Calculated properties

Ta-O hydrolysis step in acidic wet etching of Ta$_2$O$_5$ (modeled by the TaO(OH)$_2$-OTaO(OH)$_2$ cluster) with aqueous H$_3$O⁺, 2 additional explicit water molecules, 1 M etchant, hydrolysis by ωB97M-V/C-PCM//B3LYP-D4 (remark: this method missed its lab check; no saddle was found, so a constrained structure stands in for it; includes the metal's uptake of water; the metal may hold too few waters; forms with a further bridge, which can be much lower, were left out) => transition-state Gibbs energy with respect to the separated reactants (Ta–O scission, 25 °C) -47.9 kJ/mol
OH⁻-driven scission of the Hf–O bond of Hf(OH)$_3$–OAl(OH)$_2$(H$_2$O), a cluster model of doped or mixed HfO$_2$, in aqueous solution, 3 additional explicit water molecules, 1 M etchant, hydrolysis by ωB97M-V/C-PCM//B3LYP-D4 (remark: this method missed its lab check; includes the metal's uptake of water; the metal may hold too few waters; forms with a further bridge, which can be much lower, were left out) => transition-state Gibbs energy with respect to the separated reactants (Hf–O scission, 25 °C) -107.9 kJ/mol
Y–O bond cleavage in Y(OH)F(H$_2$O)-OY(OH)$_2$(H$_2$O) (a cluster model of Y$_2$O$_3$) by OH⁻ in aqueous solution, 3 additional explicit water molecules, 1 M etchant, hydrolysis by r²SCAN-D4/SMD//B3LYP-D4 (remark: this method missed its lab check; includes the metal's uptake of water; the metal may hold too few waters; forms with a further bridge, which can be much lower, were left out) => transition-state Gibbs energy with respect to the separated reactants (Y–O scission, 25 °C) -52.4 kJ/mol, product-complex free energy at 25 °C, referenced to the free reactants -57.9 kJ/mol